Calculated properties

Crystal & Space group & Case & Method & Result \\
\hline
Cu4Ga4Si7P12S4 & P-4 & - & hybrid DFT (HSE06) & net magnetic moment μ 0.00 μB per atom \\
BeMoO4 & I-4 & - & DD-r2SCANH with spin-orbit coupling & calculated bandgap energy 7.89 eV \\
Ag3Cs3Sb2 & R-3m & - & r2SCAN+rVV10 & shear modulus μ 8 GPa; E-modulus 21 GPa \\
Hf2MnN4 & P6_3/mmc & - & DFT (r2SCAN) & shear modulus μ 66 GPa; E-modulus 181 GPa \\
Ca12Ir11Tc & P-31m & - & DFT (r2SCAN) & ρ_calc 7.63 g/cm³; E_hull (compound itself excluded from the hull) 86 meV atom⁻¹; atomisation energy per atom 4.91 eV/atom; electronic density of states at the Fermi level N(EF) 0.27 per eV per atom \\
Y16PtSi11 & P-4 & dilute Pt solute & DFT (r2SCAN) & dopant solution energy -1.50 eV; E_sol(dopant) at the solubility limit 0.77 eV; volume change per dopant atom -1.3 Å^3 \\
As7Cu23PoS32Zn & Cm & - & r2SCANh & calculated bandgap energy 0.87 eV \\
Zr3In2N2 & R-3m & (0001) surface & DFT (r2SCAN) & surface energy per unit area 0.51 J/m² \\